Simulation summary

| Formula | Symmetry | Functional | Modulus of rigidity [GPa] | Young modulus [GPa] | observed |
|---|---|---|---|---|---|
| Mn2AgLaBa3O9 | P321 | DFT (r2SCAN) | 51 | 133 | - |
| ReMoScC3 | P63mc | DFT (r2SCAN) | 194 | 482 | - |
| BeNaP | P4/nmm | r²SCAN+rVV10 | 42 | 100 | - |
| Co7Fe5Si4 | P-43m | DFT (r2SCAN) | 123 | 316 | - |
| Ti2ScLiO6 | R3 | DFT (r2SCAN) | 80 | 204 | - |
| NbMgSc3P5 | P63mc | DFT (r2SCAN) | 53 | 135 | - |
| Al2Fe2SiTe2 | C2/m | DFT (r2SCAN) | 19 | 47 | - |
| Al5Cu3La2 | P4mm | DFT (r2SCAN) | 53 | 133 | - |
| FeCrF6 | R-3 | r²SCAN+U | 43 | 92 | - |
| BNH2 | Pmma | r²SCAN+rVV10 | 21 | 53 | - |
| In3SeS3 | R3m | DFT-PBEsol | 17 | 43 | - |
| Al3Ni2Tb | P6/mmm | DFT (r2SCAN) | 78 | 193 | - |
| cristobalite-type germanium dioxide | P41212 | DFT (r2SCAN) | 26 | 54 | GeO2 (amorphous, vitreous): Young's modulus = 43.3 GPa (298 K); GeO2 (tetragonal, P42/mnm): shear modulus = 150 GPa |
| CuLiO2 | I41/amd | r²SCAN+U | 59 | 146 | - |
| Al3PtLi2O6 | R-3m | DFT (r2SCAN) | 115 | 284 | - |
| As2TeO8 | P21/c | r²SCAN+rVV10 | 79 | 187 | - |
| GaNi4Zr4Ge2As | I-42m | DFT (r2SCAN) | 85 | 214 | - |
| PtNiMg2Ca8 | P-4m2 | DFT (r2SCAN) | 13 | 33 | - |
| Ag2Na4O | P4/nmm | DFT (r2SCAN) | 19 | 50 | - |
| Sr3Si4As | R-3m | r²SCAN+rVV10 | 29 | 75 | - |
| InFeBi2O6 | Pc | r²SCAN+U | 51 | 130 | - |
| Pt2Cu2O3 | I41/amd | r²SCAN+U | 27 | 78 | - |
| AlCd2NaTe4 | Pmn21 | r²SCAN+rVV10 | 10 | 27 | - |
| HfSiTe | P4/nmm | r²SCAN+D4 | 39 | 93 | - |
| AlNb2Ta | P42/mmc | DFT (r2SCAN) | 49 | 134 | - |
| Pb2In5Ca | P4/mmm | DFT-PBEsol | 12 | 33 | - |
| W2ZrN4 | Pbcn | DFT (r2SCAN) | 135 | 348 | - |
| RbSb2O8P | C2/c | DFT (r2SCAN) | 56 | 140 | - |
| NbAu2CuTeSe3 | Cm | DFT (r2SCAN) | 20 | 50 | - |
| Mo3C2 | R-3c | DFT (r2SCAN) | 105 | 283 | - |
| Ti3P-type Nb3Si | P42/n | DFT (r2SCAN) | 78 | 205 | - |
| Sc2Mn5S8 | I-4m2 | DFT (r2SCAN) | 15 | 39 | - |